Simulation summary

| crystal | symmetry | system | theory | result |
|---|---|---|---|---|
| rutile CrO₂ | P4₂/mnm | neutral O interstitial, 24-atom supercell | AM05 | density of states within about 0.4 eV of the Fermi level 0.356 states/eV per atom; spin polarisation near the Fermi level 91.62 %; net spin moment of the cell 16 μB; largest spin moment on one atom 2.213 μB |
| AlCoCuNi | I4̄m2 | neutral vacancy on the Ni sublattice, 32-atom supercell | r²SCAN | density of states within about 0.4 eV of the Fermi level 0.635 states/eV per atom; spin polarisation near the Fermi level -43.43 %; net spin moment of the cell 14.11 μB; largest spin moment on one atom 1.578 μB |
| CoNiSi₄ | R3̄m | neutral Ni interstitial, 24-atom supercell | GGA-PBEsol | density of states within about 0.4 eV of the Fermi level 0.208 states/eV per atom |
| Pd₄S₅Se₃ | R3 | I-for-S substitution (site 3 of 3), 10% I doping | GGA-PBEsol | density of states within about 0.4 eV of the Fermi level 0.557 states/eV per atom |
| Bi3Se4 | - | sheet | GGA-PBE | density of states within about 0.4 eV of the Fermi level 0.328 states/eV per atom |
| MoSe₄Ta | P6̄m2 | - | LAK | density of states within about 0.4 eV of the Fermi level 0.336 states/eV per atom |
| Al₃In | I4/mmm | - | GGA-PBEsol | density of states within about 0.4 eV of the Fermi level 0.422 states/eV per atom; energy of mixing from In and Al in the I4/mmm structure 137.1 meV/atom |
| Ni₃Ru₃ScZr | P4̄m2 | - | GGA-PBEsol | density of states within about 0.4 eV of the Fermi level 1.042 states/eV per atom |
| AgAlTe₂ | Pm | - | PW91 | density of states within about 0.4 eV of the Fermi level 0.462 states/eV per atom |
| rock salt NZr | - | S-for-N substitution, 1 of 16 replaced | revTPSS | density of states within about 0.4 eV of the Fermi level 0.315 states/eV per atom |
| HfSi₈TaTiV | Cm | - | GGA-PBE | density of states within about 0.4 eV of the Fermi level 0.447 states/eV per atom |
| Mg₄NaSc | F4̄3m | neutral C interstitial, 24-atom supercell | GGA-PBEsol | density of states within about 0.4 eV of the Fermi level 0.748 states/eV per atom |